With PBE0-D3(BJ)//ωB97X-D3(BJ), we obtain for the homogeneous gas reaction SiH2Cl2 + SiF2 → SiHCl2SiHF2 (bond insertion) (remark: the same calculation in ωB97M-V missed its lab check on activation energies) a singlet TS enthalpy relative to isolated reactants (T = 298 K) of 85.0 kJ mol⁻¹.
With r2SCAN ΔSCF on r2SCAN+rVV10 geometries, we obtain for a C atom (in C4H12NSi; bonded to 2 H, N and C; one of 2 alike) of the adsorbed product of the step Si-H* + SiH2(NEt2)2 → Si-SiH2(NEt2)* + HNEt2 on Si(100)-(2×1), with one H on each dimer atom (coverage 0.85 per nm²) (remark: not checked against measurements; the product may have lower forms) a core-level C 1s binding-energy shift (relative to C bonded to 2 H, N and C in gaseous SiH2(NEt2)2) of -0.66 eV, an initial-state part of the C 1s shift (relative to C bonded to 2 H, N and C in gaseous SiH2(NEt2)2) of 0.46 eV and a final-state (screening) part of the C 1s shift (relative to C bonded to 2 H, N and C in gaseous SiH2(NEt2)2) of -1.12 eV.
With DFT (r2SCAN), we obtain for the O2 interstitial in amorphous InGaZnO4 with a low mass density of 5.53 g cm⁻³ (site beside a cavity, triplet O2 when q = 0, metal-bonded through only one O, O–Zn bond length 2.28 Å) (remark: a learned potential made the glass; not checked against measurements, and a related check on crystals missed; one site in one model) a charge-state transition level (2−/0) under the CBM of 0.27 eV, a charge-state transition level (−/0) under the CBM of 0.46 eV and a charge-state transition level (2−/−) under the CBM of 0.07 eV.
With DFT (PBEsol), we obtain for interstitial N at the coincidence interface of tetragonal MoSi2(110) with Ti-terminated TiN(111) (1 solute per 0.71 nm², 4:9 surface unit cell match, twist angle 0.1°, TiN strain 0.9% and 0.6%) (remark: the same calculation in r2SCAN missed its lab check; an idealized interface, with no sites tried inside the TiN; the conductor would break within itself first) a change in ideal work of separation per segregant atom, Rice-Wang thermodynamic model, segregant on the TiN fracture surface (negative if embrittling) of -1.84 eV.
With DFT (r2SCAN), we obtain for an In atom (neighbours O at 2.05, 2.08, 2.16, 2.22 and 2.25 Å; nearest metal Zn at 3.02 Å; 2.57 Å from the defect) at interstitial H (charge +1; as a hydroxyl; nearest metals In at 2.6 Å, Ga at 2.6 Å, In at 2.6 Å, Ga at 2.6 Å and In at 2.9 Å) in amorphous In-Ga-Zn oxide (In:Ga:Zn = 2:1:1) (remark: such values missed their lab check, which had only other elements; a learned potential made the glass; includes a lasting rearrangement of the glass; the sign means little, as η is near 1) an indium-115 quadrupolar coupling C_Q of -315 MHz and an asymmetry ηQ of the quadrupole coupling tensor of 0.96.
With ωB97M-V/C-PCM//B3LYP-D4, we obtain for the aqueous cleavage of the Si-O bond of SiF3-OSiH3 (a cluster model of SiO2) by acid hydrolysis with H3O⁺ (3 further explicit waters, etchant at 1 mol/L, associative path) (remark: this method missed its lab check; the change with temperature is unreliable; probably too high, as the hydronium must stay beside the bond) a common logarithm of the transition-state theory (TST) rate per bond per second in 1 molar etchant at 80 °C of -2.8 and a common logarithm of the transition-state theory (TST) rate per bond per second in 1 molar etchant at 160 °C of -2.0.
With DFT (r2SCAN), we obtain for Ni-Si divacancy in Ni2Si in Pnma (remark: this method missed its lab check on diffusion in compounds) an effective E_f of the defect in stoichiometric material at 300 °C of 1.77 eV.
With r2SCAN+rVV10, we obtain for carbon at the molybdenum position in 2H-MoSe2 a net atomic charge of C from Bader analysis, defect charge state +1 of -0.55 e, a net atomic charge of C from Bader analysis, defect charge state -1 of -0.54 e and a net atomic charge of C from Bader analysis, defect charge state -2 of -0.54 e.
Calculations on the dissociation step *COH → *OH + *C on the (110) facet of RhAl terminated by both Al and Rh with rev-vdW-DF2 yield a TS C···O distance (bond cleavage) of 1.92 Å, a ν_imag of the transition state (magnitude, slab frozen) of 257 cm^-1, a transition-state net Bader charge of the adsorbate of -1.03 e and a ΔE_ZPE‡ for the forward reaction of -0.06 eV.
With r2SCAN+rVV10, we obtain for the reaction Ru(tmm)(CO)3 → Ru(tmm)(CO)2* + CO (Ru(tmm)(CO)3 = tricarbonyl(trimethylenemethane)ruthenium) at a full inhibitor layer of HCOOH (bound by HCOOH + OH* → CHO2* + H2O; 1.4 per nm²), less one molecule per cell, on methylated amorphous SiO2 (a model of SiOCH), with 2.8 Si-CH3 and 1.4 OH per nm² (1.45 nm² cell) (remark: an unconfirmed saddle; one patch of a glass that a learned potential made; the slab may have a lower form) a q_Bader of the reacting O atom at the transition state of -1.67 e, a q_Bader of the reacting Ru atom at the transition state of 0.87 e and a q_Bader of the reacting C atom at the transition state of 1.14 e.
With r2SCAN+rVV10, we obtain for polar orthorhombic (Pca21) ZrO2 with Al on 9.38% of the cation sites and V on 9.38% of the cation sites (stress-free, one quasi-random Zr26Al3V3O64 cell) (remark: the polar phase is strongly distorted) a Bader charge of Al (average) of 2.59 e, a Bader charge of Zr (average) of 2.69 e, a Bader charge of V (average) of 2.35 e and a Bader charge of O (average) of -1.32 e.
Calculations on the loss of one H atom from adsorbed SiH2F to the W(110) surface, leaving SiHF* and H* with RPBE//rev-vdW-DF2 (remark: not checked against measurements) yield a surface reaction energy ΔE, each adsorbate in its own cell of -0.39 eV.
Calculations on the aqueous cleavage of the Si-O bond of SiF-O at a corner of the cage Si4O6, whose other corners bear H (a cluster model of SiO2) by OH⁻ (3 extra explicit H2O, [etchant] = 1 M, associative pathway) with ωB97M-V/SMD//B3LYP-D4 (remark: this method missed its lab check) yield a gas-phase electronic contribution to ΔG‡ at 25 °C of -42.5 kJ mol⁻¹, an implicit solvation contribution to the free energy barrier at 25 °C of 21.2 kJ mol⁻¹, a vibrational zero-point term in the activation Gibbs energy at T = 25 °C of 7.0 kJ mol⁻¹, a thermal enthalpy contribution to the Gibbs free energy of activation at 25 °C of 0.0 kJ mol⁻¹ and a −TΔ‡S (25 °C) of 53.0 kJ mol⁻¹.
Calculations on a surface F atom (bonded to Al; accepting an H bond from Br; 0.4 Å above the adsorbate-free surface's top heavy atom) beside intact adsorbed HBr on am-Al2O3 with a surface F concentration of 7.2 at./nm² (θ = 0.90 nm⁻²) with r2SCAN ΔSCF on r2SCAN+rVV10 geometries (remark: its lab check passed, but had no case like this; one small patch, and a learned potential made the glass; the surface is metastable, as it has a lower form; a bond of the surface opens) yield a F 1s core-level binding energy (CLBE, from the surface's pre-adsorption vacuum level, aligned to one measured peak) of 691.84 eV.
With r2SCAN+rVV10, we obtain for the reaction Co(OCH3)* + Cl* → Co vacancy + CoCl(OCH3)(g) at a top Co atom (originally bonded to 5 Cl) on CoCl2(10-14) facet (lateral cell area of 1.49 nm²) (remark: not checked against measurements) an E_des of the etch product of 3.06 eV.
With DFT (r2SCAN), we obtain for extra O atom at an interstitial site near the SiO2/Si3N4 interface (within amorphous Si3N4, 2.9 Å off interface 1, attached to 2 Si in charge state q = +1, to 2 Si in charge state q = -2) (remark: one site in one model; one charge is only metastable; the glass itself may hold the carrier; includes a wider rearrangement of the stack; the same calculation in HSE06 missed its lab check) a +1/0 CTL referenced to the VBM of amorphous Si3N4 of -0.07 eV.
With PBEsol on HSE06 geometries, we obtain for a C dangling bond (backed by three Si) (charge 0; spin moment 1 μB; 0.9 Å into the 4H-SiC from the interface; nearest its centre are C at 0.0 Å, Si at 1.9 Å and Si at 1.9 Å) in a stack of SiO2/4H-SiC(11-20) (remark: atoms' shifts narrowly missed their lab check; one small model of the interface) a defect-induced initial-state C 1s core-level shift for one atom 0.0 Å from the defect center of 0.55 eV, a defect-induced Si 2p core-level binding energy shift (initial-state approximation, mean of 2 atoms at 1.9 Å from the defect centre, lower-valued of 2 groups there) of -0.05 eV, a defect-induced Si 2p core-level binding energy shift (initial-state approximation, single atom at 1.9 Å from the defect centre, higher-valued of 2 groups there) of 0.01 eV, a mean initial-state C 1s core-electron binding energy shift (ΔCEBE) induced by the defect on 3 atoms lying 2.9 Å from its centre of 0.06 eV, a defect-induced initial-state O 1s core-level shift for one atom 2.9 Å from the defect center of 0.01 eV and a mean initial-state O 1s core-electron binding energy shift (ΔCEBE) induced by the defect on 2 atoms lying 3.0 Å from its centre of 0.00 eV.
With PBEsol on r2SCAN geometries, we obtain for Rh-for-Ti substitution in amorphous TiN (site-averaged) (remark: not checked against measurements; a learned potential made the glass; sites were chosen for an easy hop of the host's atom) a dopant–vacancy pair binding energy, adjacent Ti vacancy, positive if attractive of -0.28 eV, an Em into a neighbouring V_Ti of 0.61 eV and a ΔEa vs Ti self-diffusion, vacancy hop (barrier difference − binding) of -0.65 eV.
Calculations on interstitial H in non-crystalline Ga2O3 (realization no. 3 of the 180-atom cell, electron chemical potential at the CBM, atomic reference ½H2) with hybrid DFT (HSE06) (remark: a learned potential made the glass; not checked against measurements) yield an E_f at the most stable site (q = +1) of -0.21 eV and a minimum E_form over sites (q = -1, non-hydride structures omitted at q = -1) of 0.36 eV.
Calculations on the gas-phase dissociation MgCp(SH) → Mg(SH) + Cp with B2GP-PLYP-D3(BJ)//ωB97X-D3(BJ) (remark: not checked against measurements) yield a BDE(0 K) of 3.58 eV.
With rev-vdW-DF2, we obtain for Al(N(CH3)3)* dissociating to Al* + N(CH3)3* on Al3Sc(111) terminated by both Al and Sc (remark: this method missed its lab check) a forward activation barrier from the adsorbed reactant of 0.62 eV.
With hybrid DFT (HSE06), we obtain for an interstitial iron atom in m-HfO2 (charge +2, spin 2, about Ci symmetry, nucleus: O with 1 Fe at 1.98 Å and 3 Hf at 2.11 to 2.21 Å, 1.98 Å from the atom with the most spin, mean of 2 alike) an isotropic hyperfine interaction with the oxygen-17 nucleus of -9.72 MHz, a ¹⁷O dipolar hyperfine coupling T (A∥ = a_iso + 2T) of -2.29 MHz, a nuclear quadrupole coupling constant of ¹⁷O of -1.47 MHz, an asymmetry of the EFG tensor of 0.56, a Voronoi atomic spin population ρ of 0.078 electrons and a PAW-sphere s spin population of the atom of 0.005 electrons.
Calculations on an O atom (bonded to C, and to Mo of the surface) of intact adsorbed RuCpEt(CO)2 on O-covered Mo(110) (0.50 ML, threefold sites, 2×1) (θ = 0.89 nm⁻²) with r2SCAN ΔSCF on r2SCAN+rVV10 geometries (remark: not checked against measurements) yield a core-level O 1s binding-energy shift (relative to O bonded to C in gaseous RuCpEt(CO)2, after adding the adsorbate-free surface's work function) of -2.24 eV, an initial-state part of the O 1s shift (relative to O bonded to C in gaseous RuCpEt(CO)2, after adding the adsorbate-free surface's work function) of 0.66 eV and a final-state (screening) part of the O 1s shift (relative to O bonded to C in gaseous RuCpEt(CO)2, after adding the adsorbate-free surface's work function) of -2.90 eV.
With PBE0-D3(BJ)//ωB97X-D3(BJ), we obtain for gaseous GeF4(NHMe2) (name: (dimethylamine)tetrafluorogermanium) (remark: not checked against measurements) a vertical ionization potential of 11.63 eV, an adiabatic ionisation potential (AIP) for forming the cation as weakly bound fragments of 8.72 eV, an electron affinity (adiabatic, anion in loosely held pieces) of 0.87 eV and a vertical detachment energy of the anion (weakly bound fragments) of 3.98 eV.
With ωB97X-D3(BJ), we obtain for the silylation channel of the gas-phase SiH(CH3)3 + SiH4 reaction leading to CH3Si(CH3)2SiH3 + H2 a Si-Si distance (new bond in the first product) of 2.33 Å, a Si-Si Mayer bond order (new bond in the first product) of 0.93, a Hirshfeld charge q(Si) at the first product's reaction site of 0.29 e, a H–H bond distance (new bond, second product) of 0.76 Å and an order of the new H–H bond in the second reaction product from Mayer analysis of 1.00.
Calculations on 4H-SiC (P63mc) at a substitutional N doping level of 7.6×10²⁰/cm³ (1.56% of Si lattice sites) (neutral dopants periodically arranged on quasi-cubic sites (4 C neighbors, Cs symmetry), undoped lattice constants from r2SCAN, SOC omitted) with DFT (r2SCAN) (remark: not checked against measurements; another form is close in energy, and other methods may prefer it) yield a calculated mean energy of the second-lowest minority-spin impurity band in the gap (above the valence band edge) of 1.99 eV, a calculated bottom of the second-lowest minority-spin impurity band in the gap (above the valence band edge) of 1.74 eV, a calculated top of the second-lowest minority-spin impurity band in the gap (above the valence band edge) of 2.11 eV, a filling of the second-lowest minority-spin impurity band in the gap of 0.0 %, a share on N of the second-lowest minority-spin impurity band in the gap of 26 % and a fraction of the second-lowest minority-spin in-gap impurity band localized on the neighbors of N of 31 %.
Calculations on H interstitial in amorphous In-Ga-Zn-O (In:Ga:Zn = 1:3:6) (q = -1, hydroxyl, r(O–Zn) = 1.96 Å, r(O–In) = 2.12 Å, r(H···O) = 1.66 Å for the next-nearest O) with DFT (r2SCAN) (remark: a learned potential made the glass; this method's wavenumbers just missed their lab check) yield an O-H stretching vibration wavenumber without anharmonic correction of 3268 cm^-1, an oxygen–hydrogen bond length of 0.984 Å and a Bader charge of H of 0.60 e.
Calculations on monoclinic (P21/c) ZrO2 with N on 3.12% of the anion sites and compensating vacancies on 1.56% of the O sites (clamped to the polar phase's (111) plane at +2% biaxial strain, in its own lowest orientation, Zr32O61N2 cell) with DFT (r2SCAN) (remark: not checked against measurements) yield a shortest pseudocubic lattice parameter of 4.996 Å, an intermediate axis length of the pseudocubic unit cell of 5.164 Å and a longest cell edge in the pseudocubic setting of 5.348 Å.
With CCSD(T)//ωB97X-D3(BJ), we obtain for the gas-phase EI fragmentation pathway CH2FBr + e⁻ → CHFBr + H⁺ + 2e⁻ a thermochemical threshold at 0 K of 17.83 eV.
With r2SCAN+rVV10, we obtain for anatase TiO2 with 2 Zn for Ti and 4 Ta for Ti in 12 formula units (lowest arrangement found, stress-free, space group P-1) (remark: not checked against measurements) an effective coordination number (ECN) of tantalum of 5.9, a largest deviation of Ta from its ideal lattice site of 0.09 Å, an average bond length at the Ti sites of 1.951 Å, a smallest nearest-neighbor distance around Ti of 1.873 Å, an effective coordination number (ECN) of titanium of 5.9 and a largest deviation of Ti from its ideal lattice site of 0.07 Å.
Calculations on an In atom (bonded to 6 O at 2.10 to 2.50 Å) in amorphous In-Ga-Zn-O (In:Ga:Zn = 2:2:1) (quenched, defect-free, sample ID 8) with DFT (r2SCAN) (remark: such values missed their lab check, which had only other elements; a learned potential made the glass) yield an indium-115 quadrupolar coupling C_Q of 186 MHz and an asymmetry ηQ of the quadrupole coupling tensor of 0.50.
With PBE0-D3(BJ), we obtain for the gas-phase reaction Ga(NEtMe)3 → Ga(NHMe)(NEtMe)2 + C2H4 (remark: not checked against measurements) a ΔH‡_298K for a single step of 260.7 kJ mol⁻¹ and a ΔS^‡ for one step at 298 K, 1 bar of 1 J/(mol K).